Simulation summary

SiC (F-43m), In on Si's site at the Si core of the Lomer edge dislocation, Burgers vector 1/2⟨110⟩, line along ⟨110⟩, glide plane (001), core structure: 5/7 ring, one defect per 12.3 Å of line; DFT (r2SCAN) (remark: not checked against measurements; the crystal between the cell's cores is strongly sheared); transition level above the bulk valence band (0/-1, at the core) 0.54 eV; transition level above the bulk valence band (0/-1, in the bulk) 0.29 eV
Si (Fd-3m, no. 227), Zr interstitial at the 90° Shockley partial dislocation, Burgers vector 1/6⟨112⟩, line along ⟨110⟩, glide plane (111), core structure: glide set, with the double-period reconstruction, one defect per 15.4 Å of line; HSE06 on r²SCAN geometries (remark: not checked against measurements); transition level above the bulk valence band (+1/0, in the bulk) 0.95 eV; transition level above the bulk valence band (0/-1, in the bulk) 1.07 eV